Calculated properties

When O adsorbed on monolayer Ni on Zn/Cu(111) under +3% strain is calculated with the mean of r2SCAN and BEEF-vdW, the adsorption energy of oxygen at a coverage of 1/4 ML is -2.57 eV, the differential O chemisorption energy (1/4 → 1/2 ML) is -1.92 eV, the incremental adsorption energy of O from 1/2 to 1 ML coverage is -0.393 eV, the adsorbate-induced work function change at 1/4 ML is 0.58 eV, the wavenumber of the perpendicular mode of adsorbed O at 1/4 ML is 458 cm^-1 and the energy to exchange the top two layers with adsorbed oxygen is 0.029 eV atom⁻¹. When O adsorbed on monolayer Rh on Ir(111) under +2% strain is calculated with the mean of r2SCAN and BEEF-vdW, the adsorption energy of oxygen at a coverage of 1/4 ML is -2.05 eV, the differential O chemisorption energy (1/4 → 1/2 ML) is -1.68 eV, the incremental adsorption energy of O from 1/2 to 1 ML coverage is -1.11 eV and the energy to exchange the top two layers with adsorbed oxygen is 0.18 eV atom⁻¹. We ran r2SCAN (VASP) on O-covered Mo(110) under a strain of +9% and found that its adsorption energy of oxygen at a coverage of 1/4 ML is -4.16 eV, its differential O chemisorption energy (1/4 → 1/2 ML) is -4.06 eV, its incremental adsorption energy of O from 1/2 to 1 ML coverage is -3.56 eV and its wavenumber of the perpendicular mode of adsorbed O at 1/4 ML is 467 cm^-1.